{"formula": "VCoO4(1 0 0)", "sg": "Cmcm", "case": "8.1 Å thick layer", "xc": "r2SCAN+rVV10", "ionization potential [eV]": 6.08}
{"formula": "Pd3Ni2CoFe4Mn2", "sg": "Pmm2", "xc": "PBEsol+DMFT", "maximum dynamically screened moment of a d shell in the paramagnetic state [μ_B]": 3.612, "largest instantaneous d-shell magnetic moment [μ_B]": 3.755}
{"formula": "TlLu3C", "sg": "Pm-3m", "case": "Cl_C defect, 1 in every 8 substituted", "xc": "DFT-HSE06", "ΔE_sub [eV]": 0.51}
{"formula": "VZr3HfN5(1 1 0)", "sg": "I4mm", "case": "6.7 Å thick layer", "xc": "DFT-PBEsol", "remark": "not the ground state", "E_vac − EF [eV]": 2.49}